Simulation summary

We ran r2SCAN+D3(BJ) on the (001) surface of IrIn2O6 (P42/mnm) (19.7 Å film) and found that its vacuum work function is 4.7 eV.

When a freestanding sheet of monoclinic Sn2PtS4Se2 (Cm, No. 8) (1L) is calculated with rVV10 (remark: doubtful), the electron affinity is 5.1 eV.

We ran LDA on the rhombohedral ordered In0.75Ga0.25Te (11-20) surface (R-3m, No. 166) (10.7 Å thick) and found that its vacuum work function is 4.5 eV.

When orthorhombic Ba2CaF6 (Immm, No. 71) is calculated with PET-MAD-S 1.6 (machine-learned potential) (remark: without LO-TO splitting), the highest optical phonon frequency at Γ is 334 cm-1.

When tetragonal TaW2Mo2Si10 (I4/mmm, No. 139) is calculated with HSE03, the DOS within ~0.4 eV of E_F is 0.136 states/eV per atom.

We ran HSE06 on Sb substituting for P in SrRhPF (P4/nmm) (1 in 8) (remark: doubtful: it includes the strain energy of another functional's geometry) and found that its substitutional energy is 0.7 eV.

When Au substituting for Pt (site 2 of 3) in Sc2Pt5Ge (Pbam) (10% Au) is calculated with r2SCAN-L, the DOS within ~0.4 eV of E_F is 0.462 states/eV per atom.

We ran PBEsol on orthorhombic SrNi2ZnF8 (Cmmm, No. 65) and found that its E_f is -2.3 eV per atom.

When tetragonal Co5BSi2 (I4/mcm, No. 140) is calculated with SevenNet-l3i5 (machine-learned potential), the E_f is -0.4 eV per atom.

When a neutral Mg-on-Ir antisite (site 2 of 2) in trigonal Mg3Ir2ZnSi2 (P3m1, No. 156) (32-atom supercell, elemental reference states) is calculated with optB86b-vdW (remark: doubtful: it includes the strain energy of another functional's geometry), the E_form is 3.6 eV.

When monoclinic Al8P5Bi2As (Pm, No. 6) is calculated with r2SCAN, the E_f is -0.5 eV per atom.

We ran HSE06+D3(BJ) on a neutral missing Se atom in trigonal Nb2SSeTe2 (P3m1, No. 156) (24-atom supercell, elemental reference states) (remark: doubtful: it includes the strain energy of another functional's geometry) and found that its E_form is 2.9 eV.

We ran PET-MAD-S 1.6 (machine-learned potential) on La4ZnCd2HgSi4 (C2) and found that its aggregate shear-wave velocity V_S is 2.343 km/s and its elastic Debye temperature θ_D is 268.0 K.

We ran HSE06 on a neutral Ga-on-Sn antisite in La5Ga2Sn (I4/mcm) (32-atom cell, from the pure elements) (remark: doubtful: it includes the strain energy of another functional's geometry) and found that its E_form is 1.0 eV.

We ran SevenNet-0 (machine-learned potential) on a neutral missing O atom (site 2 of 4) in monoclinic MgZrNb2O8 (C2, No. 5) (24-atom supercell, elemental reference states) and found that its E_form is 5.3 eV.

When the (010) surface of Ga4N3As (Cm) (6.7 Å film) is calculated with LDA, the calculated direct gap E_g,dir is 0.956 eV.

When rhombohedral Y5Sc3Sb8 (R-3m, No. 166) is calculated with r2SCAN, the cell parameter a is 8.623 Å and the c is 21.04 Å.

We ran r2SCAN+rVV10 on La2SnPbO2 (P4mm) (remark: doubtful) and found that its DOS within ~0.4 eV of E_F is 0.235 states/eV per atom.

When a Hf dopant on a Hg site in cinnabar-type mercury(II) selenide (1/12 substitution) is calculated with B3PW91, the calculated maximum gap around the Fermi energy is 0.884 eV and the calculated HOMO-LUMO gap is 0.884 eV. In experiments on undoped HgSe (F-43m), the band gap is 0.0 eV (zero-gap material).

We ran r2SCAN+SOC on a neutral missing Mo atom (site 1 of 5) in tetragonal TaWMo14 (P4/mmm, No. 123) (32-atom supercell, elemental reference states) (remark: doubtful: it includes the strain energy of another functional's geometry) and found that its E_form is 3.6 eV.

We ran PBEsol on hexagonal Mg3La3PdIn2 (P-62m, No. 189) and found that its elastic constant C33 is 81.65 GPa, its elastic constant C44 is 36.26 GPa, its Voigt-Reuss-Hill Poisson ratio ν_VRH is 0.299, its polycrystalline longitudinal elastic wave velocity v_l is 3.840 km/s, its aggregate shear-wave velocity V_S is 2.057 km/s and its elastic Debye temperature θ_D is 230.3 K.

When the monoclinic FeCr2Se4 (010) surface (C2/m, No. 12) (3.6 Å thick) is calculated with r2SCAN, the vacuum work function is 5.2 eV.

We ran r2SCAN on Pt8Sn (I4/mmm) and found that its volume per atom is 16 Å³ per atom.

When Nb5Mo4 (P-3m1) is calculated with r2SCAN, the volume per atom is 17 Å³ per atom.